{"formula": "C3H8ClNO2", "sg": "P2_1/c, No. 14", "xc": "r2SCAN+rVV10", "distance between the nearest hydrogen and nitrogen atoms [Å]": 1.03, "distance between the nearest carbon and hydrogen atoms [Å]": 1.09, "distance between the nearest carbon and oxygen atoms [Å]": 1.21, "distance between the nearest hydrogen and chlorine atoms [Å]": 2.08}
{"formula": "Pd5 Pt6 V1", "sg": "Immm, No. 71", "xc": "r²SCAN", "distance between the nearest palladium and platinum atoms [Å]": 2.69, "distance between the nearest vanadium and platinum atoms [Å]": 2.69, "NN Pd–Pd separation [Å]": 2.73}
{"formula": "P2 Pd7 Sn1", "sg": "I4/mmm, No. 139", "xc": "r²SCAN", "distance between the nearest palladium and phosphorus atoms [Å]": 2.39, "distance between the nearest palladium and tin atoms [Å]": 2.82}
{"formula": "CsBiCd2Br8", "sg": "C2/m", "xc": "r2SCAN+rVV10", "distance between the nearest cadmium and bromine atoms [Å]": 2.52, "distance between the nearest bismuth and bromine atoms [Å]": 2.86, "distance between the nearest cesium and bromine atoms [Å]": 3.64}
{"formula": "Cu3 In2 Pd4", "sg": "C2/m, No. 12", "xc": "r²SCAN", "NN Cu–Cu separation [Å]": 2.50, "distance between the nearest copper and indium atoms [Å]": 2.69, "distance between the nearest palladium and copper atoms [Å]": 2.69}
{"formula": "B2 Nb3 Ru5", "sg": "P4/mbm, No. 127", "xc": "r²SCAN", "distance between the nearest ruthenium and boron atoms [Å]": 2.18, "distance between the nearest niobium and ruthenium atoms [Å]": 2.63, "distance between the nearest niobium and boron atoms [Å]": 2.69}
{"formula": "Al4 Au3 La2 Ru1", "sg": "P-4m2, No. 115", "xc": "r²SCAN", "distance between the nearest gold and aluminum atoms [Å]": 2.54, "distance between the nearest ruthenium and aluminum atoms [Å]": 2.54, "distance between the nearest lanthanum and gold atoms [Å]": 3.33}
{"formula": "Ca2Pt4CuGa3", "sg": "P-4m2", "xc": "r²SCAN", "distance between the nearest platinum and gallium atoms [Å]": 2.45, "distance between the nearest platinum and copper atoms [Å]": 2.54, "distance between the nearest calcium and platinum atoms [Å]": 3.11}
{"formula": "KZn2PuCl8", "sg": "R-3", "xc": "r2SCAN+rVV10", "distance between the nearest zinc and chlorine atoms [Å]": 2.18, "distance between the nearest plutonium and chlorine atoms [Å]": 2.73, "distance between the nearest potassium and chlorine atoms [Å]": 3.59}
{"formula": "C1 O3 Zr8", "sg": "C2/m, No. 12", "xc": "r²SCAN", "distance between the nearest zirconium and carbon atoms [Å]": 2.29, "distance between the nearest zirconium and oxygen atoms [Å]": 2.32}
{"formula": "ordered RbSe1.25S0.75", "sg": "C2/m, No. 12", "xc": "r2SCAN+rVV10", "distance between the nearest selenium and sulfur atoms [Å]": 2.20, "NN Se–Se separation [Å]": 2.36, "distance between the nearest rubidium and sulfur atoms [Å]": 3.19}
{"formula": "Ag2 Ca1 F6 Pd1", "sg": "C2/m, No. 12", "xc": "r²SCAN", "distance between the nearest palladium and fluorine atoms [Å]": 1.96, "distance between the nearest calcium and fluorine atoms [Å]": 2.21, "distance between the nearest silver and fluorine atoms [Å]": 2.25}
{"formula": "La2PaPuN6", "sg": "P21/c", "xc": "r²SCAN", "distance between the nearest plutonium and nitrogen atoms [Å]": 2.04, "distance between the nearest protactinium and nitrogen atoms [Å]": 2.21, "distance between the nearest lanthanum and nitrogen atoms [Å]": 2.50}
{"formula": "Cr4 F11 O1", "sg": "P2, No. 3", "xc": "r2SCAN+U", "distance between the nearest chromium and oxygen atoms [Å]": 1.80, "distance between the nearest chromium and fluorine atoms [Å]": 1.90}
{"formula": "O4 Sc2 Sr1", "sg": "C2/c, No. 15", "xc": "r²SCAN", "distance between the nearest scandium and oxygen atoms [Å]": 2.01, "distance between the nearest strontium and oxygen atoms [Å]": 2.45}
{"formula": "Eu4 Li1 O12 Ti3", "sg": "P-1, No. 2", "xc": "r²SCAN", "distance between the nearest titanium and oxygen atoms [Å]": 1.88, "distance between the nearest lithium and oxygen atoms [Å]": 2.07, "distance between the nearest europium and oxygen atoms [Å]": 2.30}